compound & symmetry & system & method & result \\
\hline
LiBeSb & P6$_3$mc & - & DFT-r2SCAN & total magnetic moment per atom 0.0 μB/atom \\
Zn$_2$GaAl$_2$ & I4/mmm & - & PBEsol with the coupling to phonons & Sommerfeld coefficient 6.21 mJ/(mol K²) \\
AcPtSb & P6$_3$/mmc & - & DFT-r2SCAN & V/N 27 A^3/atom \\
BiSbAsTe$_3$SI & Pm & - & DFT-HSE06 & calculated band-gap energy 0.9 eV \\
Nb2SiTe4 & P-1 & temperature: 300 & r2SCAN+rVV10 & max. principal κ$_L$ (300 K, BTE, r2SCAN) 19.10 W m⁻¹ K⁻¹; r2SCAN-BTE orientationally averaged lattice thermal conductivity at 300 K in the isotopically pure limit 13.08 W m⁻¹ K⁻¹; proportion of heat-carrying phonon scattering due to four-phonon interactions in an r2SCAN BTE calculation at 300 K 2.5 %; mean free path above which phonons carry half of the heat at 300 K (Boltzmann transport, r²SCAN) 129.2 nm; κ$_{lat}$ along the a axis at 300 K from the phonon Boltzmann equation in r2SCAN 3.12 W m⁻¹ K⁻¹; κ$_L$ along b at 300 K (r2SCAN, phonon BTE) 17.43 W m⁻¹ K⁻¹ \\
La$_2$ScAlO$_6$ & P2$_1$/c & - & DFT-r2SCAN & V/N 12 A^3/atom \\
HfTiNbTc & F-43m & - & DFT-PBEsol & total magnetic moment per atom 0.0 μB/atom \\
CsLu$_2$TaO$_6$ & C2/m & - & r2SCANh & calculated smallest direct band-gap energy E$_g$,dir 5.57 eV; theoretical density 6.32 g/cm3; E$_{hull}$ (compound itself excluded from the hull) 98 meV atom⁻¹ \\